When a Ga atom (with a share of the trapped electrons; neighbours O at 1.89, 1.89 and 1.96 Å; nearest metal Ga at 2.66 Å; 1.53 Å from the defect) at an O vacancy (charge 0; the missing O was bonded to 3 Ga; nearest metals Ga at 1.5 Å, Ga at 1.6 Å, Ga at 2.4 Å, In at 3.4 Å and Ga at 3.4 Å) in amorphous indium-gallium oxide (1:1 In:Ga) is calculated with HSE06 on r²SCAN geometries (remark: such values missed their lab check; a learned potential made the glass; the sign means little, as η is near 1), the ⁷¹Ga C_Q is -15.4 MHz and the asymmetry parameter η of the electric field gradient tensor is 1.